| formula | symmetry | method | remark | result |
|---|---|---|---|---|
| Sr2InSbO6 | Fm-3m | r²SCAN | has imaginary modes | phonon ω_min (imaginary modes negative) -172 cm-1; highest phonon frequency ω_max 822 cm-1 |
| BaCuBSe3 | C2/m | r2SCAN+rVV10 | has imaginary modes | phonon ω_min (imaginary modes negative) -19 cm-1; highest phonon frequency ω_max 775 cm-1; highest LO phonon frequency at Γ 775 cm-1 |
| Sb2(SO4)3 (antimony sulfate) | No. 167 | r²SCAN | has imaginary modes | phonon ω_min (imaginary modes negative) -31 cm-1; highest phonon frequency ω_max 1310 cm-1; highest LO phonon frequency at Γ 1310 cm-1 |
| cubic perovskite barium cerate | - | r²SCAN | has imaginary modes | phonon ω_min (imaginary modes negative) -161 cm-1; highest phonon frequency ω_max 738 cm-1; highest LO phonon frequency at Γ 639 cm-1 |
| SrY2TiN4 | No. 63 | r²SCAN | has imaginary modes | phonon ω_min (imaginary modes negative) -11 cm-1; highest phonon frequency ω_max 845 cm-1; highest LO phonon frequency at Γ 845 cm-1 |
| Mg2SnTa2O8 | C2/c | r²SCAN | has imaginary modes | phonon ω_min (imaginary modes negative) -61 cm-1; highest phonon frequency ω_max 827 cm-1; highest LO phonon frequency at Γ 827 cm-1 |
| RbOsF6 | No. 166 | r²SCAN | has imaginary modes | phonon ω_min (imaginary modes negative) -41 cm-1; highest phonon frequency ω_max 680 cm-1 |
| CaTiGeO5 | C2/c | r²SCAN | has imaginary modes | phonon ω_min (imaginary modes negative) -89 cm-1; highest phonon frequency ω_max 889 cm-1 |
| Li2Nb4O11 | No. 12 | r2SCAN+rVV10 | has imaginary modes | phonon ω_min (imaginary modes negative) -200 cm-1; highest phonon frequency ω_max 1029 cm-1; highest LO phonon frequency at Γ 1029 cm-1 |
| ordered SrZr0.5Ti0.5O3 | No. 87 | r²SCAN | has imaginary modes | phonon ω_min (imaginary modes negative) -31 cm-1; highest phonon frequency ω_max 820 cm-1 |
| BiZrSi2O8 | No. 119 | r²SCAN | has imaginary modes | phonon ω_min (imaginary modes negative) -223 cm-1 |
| Ca4EuO(BO3)3 (europium calcium oxyborate) | No. 8 | r²SCAN | has imaginary modes | phonon ω_min (imaginary modes negative) -28 cm-1; highest phonon frequency ω_max 1359 cm-1; highest LO phonon frequency at Γ 1351 cm-1 |
| SrAgAsO4 | No. 63 | r²SCAN | has imaginary modes | phonon ω_min (imaginary modes negative) -25 cm-1; highest phonon frequency ω_max 872 cm-1; highest LO phonon frequency at Γ 872 cm-1 |
| Rb2CdCl4 | I4/mmm | r2SCAN+rVV10 | has imaginary modes | phonon ω_min (imaginary modes negative) -25 cm-1; highest phonon frequency ω_max 303 cm-1; highest LO phonon frequency at Γ 293 cm-1 |
| Ba2Mg2MnF10 | C2/m | r2SCAN+U | has imaginary modes | phonon ω_min (imaginary modes negative) -29 cm-1; highest phonon frequency ω_max 568 cm-1; highest LO phonon frequency at Γ 564 cm-1 |
| Cu2FeF9 | No. 164 | r2SCAN+U | has imaginary modes | phonon ω_min (imaginary modes negative) -78 cm-1; highest phonon frequency ω_max 646 cm-1; highest LO phonon frequency at Γ 636 cm-1 |